According to PBEsol, a neutral O vacancy (next to 2 Ti) in BaTiO3 in Pm (under -1% of biaxial strain in the (001) plane, 30-atom cell) has a mean outward shift of the defect site's first shell of neighbours of 0.090 Å and a largest shift of a host atom of 0.108 Å.

According to EAM (force field), Co9Cu in Amm2 has a volume of 11.2 Å³/atom.

At the PBEsol level, In substituting for Zn in ilmenite-type ZnSnO3 in R-3 (25% In) shows a lattice constant a of 5.394 Å, a lattice constant c of 14.26 Å, a mean distance from the doped site to its 6 nearest neighbours of 2.216 Å and a change in volume per atom of 4.558 %.

At the LDA level, a Se dopant on a Br site (next to 6 Sb) in Sb4As3Br3 in P-1 (1 in 9) shows a density of states within about 0.4 eV of the Fermi level of 0.225 states/eV per atom.